DFT results

MgIn2Te4 (magnesium indium telluride) [#111] / r2SCAN+rVV10 / 11 component of the elastic stiffness tensor in Voigt notation 44.0 GPa / 12 component of the elastic stiffness tensor in Voigt notation 28.7 GPa / 13 component of the elastic stiffness tensor in Voigt notation 22.4 GPa / 33 component of the elastic stiffness tensor in Voigt notation 37.8 GPa / 44 component of the elastic stiffness tensor in Voigt notation 19.8 GPa / 66 component of the elastic stiffness tensor in Voigt notation 24.6 GPa